Computed values

* NH3/Mo(110) with 1.1 preadsorbed C6H5C2H5 per nm², 1.75 nm² cell, PhEt: ethylbenzene: rev-vdW-DF2 shortest N–Mo bond length between adsorbate and surface 2.30 Å, d_max(N-H) within the adsorbate 1.03 Å